Calculations on an ordered alloy with P on 1 of 16 Ge sites in Ge in Fd-3m (neutral Ge15P cell of symmetry F-43m, in shear on (111) along [11-2], other stresses relaxed) with RPBE yield a true shear stress τ at γ = 1.4% of 0.37 GPa, a true shear stress τ at γ = 3.5% of 0.90 GPa, a true shear stress τ at γ = 7% of 1.66 GPa, a true shear stress τ at γ = 10.5% of 2.40 GPa, a true shear stress τ at γ = 14% of 3.04 GPa and a true shear stress τ at γ = 17.5% of 3.56 GPa.